We ran DFT-PBEsol on neutral antisite mercury on the cadmium sublattice (Hg<sub>Cd</sub>) (site 2 of 3) in ordered Cd<sub>0.75</sub>Hg<sub>0.25</sub>Te (space group Pm, no. 6) (supercell size: 32 atoms) and found that its average outward displacement of the defect's nearest neighbors is 0.007 Å and its maximum atomic displacement in the host lattice is 0.009 Å.
We ran DFT-PBE on a germanium-on-silicon substitution (Ge<sub>Si</sub>) (next to 5 Si and 5 W) in ordered W<sub>0.75</sub>Mo<sub>0.25</sub>Si<sub>2</sub> (space group Pmmm, no. 47) (1 out of 16) and found that its a is 3.236 Å, its b-axis lattice constant is 6.467 Å, its c lattice constant is 7.893 Å, its average of the 10 shortest interatomic distances from the doping site is 2.664 Å and its ΔV<sub>atom</sub>/V<sub>atom</sub> is 0.795 %.
We ran HSE06@PBE on As<sub>2</sub>BaGa<sub>2</sub> (010) (space group P2<sub>1</sub>/c, no. 14) (4.9-Å-thick slab) and found that its conduction band minimum below the vacuum level is 2.73 eV.
When the (11-20) surface of Ni2AuAlSb2 (space group R3m) (4.2 Å film) is calculated with DFT (LDA) (remark: doubtful), the density of electronic states g(E) within roughly 0.2 eV on either side of the Fermi level is 0.724 states/eV per atom.